Calculated properties

PBEsol (partly with r²SCAN force constants) + T-matrix and Boltzmann transport predicts that Fe at the In position in rhombohedral ZnInGaO$_4$ (indium gallium zinc oxide) in R3m, No. 160 (ordered model, neutral, 5 unpaired electrons, 1e20 defects/cm³) (remark: the same calculation in r2SCAN missed its lab check; leaves out scattering by the defect's spin or reorientation; the real, disordered material conducts heat much less well) has an average inverse phonon lifetime due to defects at 3 THz of 21 ns⁻¹.
r²SCAN + T-matrix and Boltzmann transport gives Na at the C position in 4H-silicon carbide (4H polytype, hexagonal (h) C site, charge +2, 1 unpaired electron, Na relaxed off the site, like an interstitial beside a vacancy, no free-carrier scattering, 1e20 defects/cm³) (remark: this method missed its lab check on dopants that give free carriers; the defect's scattering is probably a little low; leaves out scattering by the defect's spin or reorientation) an average inverse phonon lifetime due to defects at 2 THz of 1.7 ns⁻¹, an average inverse phonon lifetime due to defects at 3 THz of 73 ns⁻¹, an average inverse phonon lifetime due to defects at 4 THz of 160 ns⁻¹, an average inverse phonon lifetime due to defects at 6 THz of 140 ns⁻¹, an average inverse phonon lifetime due to defects at 8 THz of 150 ns⁻¹ and an average inverse phonon lifetime due to defects at 12 THz of 150 ns⁻¹.
HSE06 (partly with r²SCAN force constants) + T-matrix and Boltzmann transport gives Cl at the P position in ZB indium phosphide (neutral, Cl relaxed off the site, like an interstitial beside a vacancy, 1e20 defects/cm³) (remark: the same calculation in r2SCAN missed its lab check; rough, as an atom is too loosely held to be harmonic) an average inverse phonon lifetime due to defects at 0.5 THz of 0.97 ns⁻¹, an average inverse phonon lifetime due to defects at 1 THz of 98 ns⁻¹, an average inverse phonon lifetime due to defects at 1.5 THz of 140 ns⁻¹, an average inverse phonon lifetime due to defects at 2 THz of 68 ns⁻¹ and an average inverse phonon lifetime due to defects at 3 THz of 64 ns⁻¹.
r²SCAN + T-matrix and Boltzmann transport gives interstitial Mg in wurtzite ZnO in P63mc (charge +2, no free-carrier scattering, 1e20 defects/cm³) (remark: this method missed its lab check on dopants that give free carriers; the defect's scattering is probably a little low; rough, as an atom is too loosely held to be harmonic) an average inverse phonon lifetime due to defects at 1.5 THz of 5.4 ns⁻¹, an average inverse phonon lifetime due to defects at 2 THz of 20 ns⁻¹, an average inverse phonon lifetime due to defects at 3 THz of 93 ns⁻¹ and an average inverse phonon lifetime due to defects at 4 THz of 100 ns⁻¹.
HSE06 (partly with r²SCAN force constants) + T-matrix and Boltzmann transport gives Ru at the Al position in wurtzite aluminum nitride in P6$_3$mc, No. 186 (charge -2, 3 unpaired electrons, no free-carrier scattering, 1e20 defects/cm³) (remark: the same calculation in r2SCAN missed its lab check on dopants that give free carriers; the defect's scattering is probably a little low; leaves out scattering by the defect's spin or reorientation) an average inverse phonon lifetime due to defects at 2 THz of 5.2 ns⁻¹, an average inverse phonon lifetime due to defects at 3 THz of 500 ns⁻¹, an average inverse phonon lifetime due to defects at 4 THz of 58 ns⁻¹, an average inverse phonon lifetime due to defects at 6 THz of 120 ns⁻¹, an average inverse phonon lifetime due to defects at 8 THz of 160 ns⁻¹ and an average inverse phonon lifetime due to defects at 12 THz of 160 ns⁻¹.
r²SCAN + T-matrix and Boltzmann transport predicts that Be at the Ga position in beta-gallium oxide in C2/m, No. 12 (tetrahedral Ga site, charge +1, no free-carrier scattering, 1e20 defects/cm³) (remark: this method missed its lab check on dopants that give free carriers; the defect's scattering is probably a little low; the longest shear waves are probably too slow) has an average inverse phonon lifetime due to defects at 1 THz of 1.3 ns⁻¹.